monoclinic AlNbO4 (C2/m) by LDA (remark: doubtful: it includes the strain energy of another functional's geometry) → E_f -3.3 eV atom⁻¹